Task: estimate the DFT-PBEsol result for Ni2Cu49Ge6 [Cm].
Answer: bulk modulus 160 GPa

Task: estimate the DFT (r2SCAN) result for barium tetragermanate-type BaSi4O9 [P321].
Answer: hole polaron level above the VBM 2.32 eV and self-trapping energy of the hole polaron 0.83 eV

Q: What does DFT (r2SCAN) give for Sn5O6 [Cc]?
A: The V/N is 19 Å^3/atom.

Task: estimate the DFT (r2SCAN) result for Zr3Cd2B4 [P-3m1].
Answer: modulus of rigidity 71 GPa and elastic modulus 182 GPa

Q: What does DFT (r2SCAN) give for Be7HgPo4Te4 [C2]?
A: The density is 6.61 g cm⁻³, the decomposition energy (negative if stable) is 36 meV/atom and the cohesion energy is 3.05 eV/atom.

Q: What does DFT (r2SCAN) give for Tc2Ga3Si [P4mm]?
A: The modulus of rigidity is 105 GPa and the elastic modulus is 264 GPa.

Task: estimate the DFT (r2SCAN) result for a neutral O monovacancy in Sr2LaCu2O7 [I4/mmm].
Answer: ΔM_tot per vacancy 0.42 Bohr magnetons

Task: estimate the r²SCAN+rVV10 result for the (112) surface of CuAu-ordered Ga2SbAs [P-4m2].
Answer: VBM depth below vacuum 4.9 eV